With RPBE on r²SCAN geometries, we obtain for Cd solute in cubic tantalum monocarbide (Fm-3m) (rich limits set by the pure elements or spontaneous vacancies, ignoring other compounds) (remark: the same calculation in r2SCAN missed its lab check; this route is in doubt) a Q (V_Ta mechanism, equilibrium, Ta-rich, from the most stable site) of 7.50 eV and an activation energy for Ta-vacancy-mediated diffusion at equilibrium under C-rich conditions, referenced to the most stable site of 7.09 eV.
Calculations on Y solute in trigonal ditantalum nitride (P-31m) (rich limits set by the pure elements or spontaneous vacancies, ignoring other compounds) with PBEsol on r²SCAN geometries (remark: the same calculation in r2SCAN missed its lab check) yield a Q (V_Ta mechanism, equilibrium, Ta-rich, from the most stable site) of 6.36 eV and an activation energy for Ta-vacancy-mediated diffusion at equilibrium under N-rich conditions, referenced to the most stable site of 4.78 eV.